Calculated properties

compound; system; theory; remark; ΔE_vac (adsorbate-covered minus adsorbate-free surface) [eV]
TMS-functionalized α-cristobalite SiO₂(101) with 2.4 O-TMS and 2.4 OH per nm²; reacted CO2 (turned into C2H3O2 (with CH3 from the slab, on Si)), coverage 0.61 per nm²; r²SCAN on r²SCAN+rVV10 geometries; "one of several forms of this termination; other products may be lower"; 0.11